Computed values

monoclinic ZrO2 in P21/c, C on O's site, on the O site with 3 Zr neighbours at a mean 2.09 Å, net spin 2 μB at charge +2 and 1 μB at charge +1, in a metastable form at charge +2; HISS (remark: one charge is never the lowest (negative U); this method missed its lab check); (2+/+) defect level above the top of the valence band 3.40 eV; (2+/+) defect level below the bottom of the conduction band 2.73 eV
surface reaction MoO2Cl2* + SiI3* → MoO2Cl* + SiClI3* on the mixed Mo/Si-terminated (110) surface of tetragonal MoSi2; RPBE//rev-vdW-DF2 (remark: this method puts whole depositions too far uphill); reaction energy for separately adsorbed reactants and products 0.50 eV
interstitial H near the interface of Si3N4 on the polar faces of Al0.25Ga0.75N, 0.1 Å into the amorphous Si3N4 from interface 2, the N face, (000-1), of Al0.25Ga0.75N against Si3N4, bonded to 1 N at charge +1, bonded to 1 Si at charge -1; HISS (remark: one site in one model; the same calculation in HSE06 missed its lab check); Fermi level position above the Al0.25Ga0.75N VBM where the stable charge state changes between +1 and -1 3.49 eV
reaction of the SiO2 model cluster Si(OSiH3)(OH)2-OH with HF2⁻ and NH4⁺ in water that breaks the Si–O bond, 3 further explicit waters, etchant at 1 mol/L, its parts already together, associative path; r²SCAN-D4/SMD//B3LYP-D4 (remark: this method missed its lab check); free energy of the product complex with respect to the isolated reactants at 25 °C -0.6 kJ mol⁻¹
molybdenum mononitride in Pnma, Cd on the Mo site (Cd_Mo), rich limits set by the pure elements or spontaneous vacancies, ignoring other compounds; PBEsol on r²SCAN geometries (remark: not checked against measurements; the perfect host can distort, which makes this less sure); heat of solution of bulk cadmium at the Mo-rich limit 3.39 eV; heat of solution of bulk cadmium at the N-rich limit 2.32 eV
β-Si3N4(0001) with 6.0 NH2 and 6.0 NH per nm², band of the Si-N stretch of NH2 bonded to Si (mixed with the motion of the slab's own bonds; one mode per cell) at the reacting site after the step N-HfCl3* + N2H4 → N-HfCl2(NHNH2)* + HCl (earlier: HfCl4 binds at N-H and loses Cl as HCl), 1.5 nm² cell; r²SCAN+rVV10 (remark: such values missed their lab check in r2SCAN+rVV10; the product may have lower forms); vibrational frequency in the harmonic approximation 895 cm-1; harmonic freq. (deuterated, H → D) 842 cm-1
elementary step AlCl3* → AlCl2* + Cl* on RuAl(100) (Al termination) with CO pre-adsorbed at 11.2 per nm², 1.07 nm² cell; optB88-vdW//rev-vdW-DF2 (remark: the same calculation in rev-vdW-DF2 missed its lab check on clean surfaces' barriers; it may split as it lands; the saddle has no imaginary mode on a rigid slab; the layer rearranges into a higher form than its reference, and a lower one may exist); E_TS − E_IS, with the adsorbed reactant as initial state 1.91 eV
SiO2(101) (α-cristobalite, single SiOH: 4.9 nm⁻²), C atom (in a molecule with no bond to the surface; bonded to 3 H and Si; one of 3 alike) of intact adsorbed SiMe3(NH2), coverage 0.61 per nm²; r²SCAN+rVV10; r(C-H) 1.09 Å; r(C-Si) 1.86 Å; z − z(top heavy atom of the adsorbate-free surface) 2.9 Å